Calculations on Nb substituting for V (next to 8 V) in V7Ru (Im-3m) (1 in 28) with r²SCAN+rVV10 (remark: doubtful: it includes the strain energy of another functional's geometry) yield a substitution energy of 0.37 eV.
With HSEsol, we obtain for the (010) surface of monoclinic Pb4SnSe2Te3 (Cm, no. 8) (film thickness 4.4 Å) a calculated smallest direct gap of 1.796 eV.
With r²SCAN+D3(BJ)-ATM, we obtain for a sheet of orthorhombic InGaS2Se (Cmc2_1, no. 36) (3-layer slab) an ionization energy of 6.68 eV.
With r²SCAN+SOC, we obtain for the (11-20) surface of trigonal ordered Hf0.25Zr0.5Ti0.25N (P3m1, no. 156) (film thickness 7.7 Å) a density of states within about 0.2 eV of the Fermi level of 0.497 states/eV per atom.
Calculations on orthorhombic Ti-V-Mo compound Ti3V2Mo (Cmmm, no. 65) with r2SCAN (remark: not the ground state; doubtful) yield a volume of 15.4 Å³/atom.
With PET-MAD-S 1.6 (machine-learned potential), we obtain for a neutral Ga vacancy (site 3 of 5) in InGa5Al2P8 (Pm) (32-atom cell, from the pure elements) a defect formation energy of 4.56 eV.
With HSE06, we obtain for Bi-site Sb (Sb_Bi) in triclinic SrBiNO5 (P1, no. 1) (1/4 substitution) a calculated widest gap near the Fermi level of 3.234 eV and a calculated gap between filled and empty levels of 3.234 eV.
With SCAN+rVV10, we obtain for the neutral P vacancy (V_P) (3-fold site) in trigonal manganese palladium phosphide MnPdP (P31m, no. 157) (27-atom supercell, elemental reference states) (remark: doubtful: it includes the strain energy of another functional's geometry) a defect formation energy of 1.24 eV.
Calculations on Cd substituting for Pd (10-fold site) in ScPdSn (P-62c) (1 in 12) with vdW-DF3-opt2 (remark: doubtful) yield a density of states within about 0.4 eV of the Fermi level of 0.410 states/eV per atom.
With HSE12s, we obtain for monoclinic niobium tin platinum sulfide NbSnPt2S8 (C2/m, no. 12) (remark: doubtful: the average over energy may be far from the value at the Fermi level itself, and can even change the other way) a density of states within about 0.4 eV of the Fermi level of 0.166 states/eV per atom.
With HISS, we obtain for Sr2TiPtO6 (I4/m) a calculated widest gap near the Fermi level of 3.449 eV and a calculated gap between filled and empty levels of 3.449 eV.
Calculations on the (010) surface of monoclinic scandium sulfide Sc5S6 (C2/m, no. 12) (film thickness 5.4 Å) with PET-OMat-S (machine-learned potential) yield a surface energy of 1.45 J/m2.
With r2SCAN, we obtain for the (11-20) surface of trigonal Al2B2P3As (P3m1, no. 156) (film thickness 5.3 Å) a surface energy of 0.61 J/m2.
With r²SCAN-L, we obtain for Mg-site Ag (Ag_Mg) (site 3 of 3) in monoclinic ordered Mg0.625Zn0.375O (P2/m, no. 10) (1/10 substitution) a net spin moment of the cell of 1 μB and a largest spin moment on one atom of 0.385 μB.
Calculations on the (100) surface of SrFeB (P4/nmm) (3.7 Å film) with optB88-vdW (remark: doubtful: it includes the strain energy of another functional's geometry) yield a surface energy of 1.50 J/m2.
With r²SCAN+rVV10, we obtain for Al-site Pb (Pb_Al) (6-fold site) in monoclinic magnesium gallium aluminum oxide MgGaAlO4 (Cm, no. 8) (1/8 substitution) a calculated widest gap near the Fermi level of 1.932 eV and a calculated gap between filled and empty levels of 0.269 eV.
With PBEsol, we obtain for orthorhombic Ti-Ir compound TiIr2 (Cmmm, no. 65) a density of states within about 0.2 eV of the Fermi level of 0.588 states/eV per atom.
With HSE06, we obtain for the (10-10) surface of C14 Mg2Lu (P6_3/mmc, no. 194) (film thickness 10.2 Å) (remark: doubtful: it includes the strain energy of another functional's geometry) a surface energy of 0.94 J/m2.
With LDA, we obtain for Al-site Ge (Ge_Al) (site 1 of 3) in rhombohedral GaAl5N5P (R3, no. 146) (1/10 substitution) (remark: doubtful) a net spin moment of the cell of 0.000 μB and a largest spin moment on one atom of 0.000 μB.
Calculations on the (100) surface of orthorhombic ordered Mg0.4Zn0.6S (Imm2, no. 44) (film thickness 7.7 Å) with PET-OMat-S+D3(BJ) (machine-learned potential) yield a surface energy of 0.71 J/m2.
Calculations on Ni-site Ag (Ag_Ni) (site 3 of 5) in orthorhombic Sr-La-Ni compound SrLaNi10 (Pmmm, no. 47) (1/20 substitution) with PBEsol+DMFT yield a largest lasting moment of a d shell in the paramagnet of 0.282 μB and a largest instantaneous moment of a d shell of 1.020 μB.
With PBEsol, we obtain for the (010) surface of monoclinic ordered Hg0.25Zn0.75S0.25Se0.75 (Cm, no. 8) (film thickness 10.0 Å) a surface energy of 0.35 J/m2.
With r2SCAN, we obtain for rhombohedral Sr-Cu compound SrCu (R-3m, no. 166) a density of states within about 0.2 eV of the Fermi level of 0.544 states/eV per atom.
With PBEsol, we obtain for a (001) film of titanium arsenide Ti2As (around 14 angstroms thick, outermost titanium swapped out for niobium) a mean distance to the nearest neighbour of 2.586 Å, a height between the outermost atoms of 11.59 Å and a distance from a replaced site to the nearest atom of the rest of the film of 2.584 Å.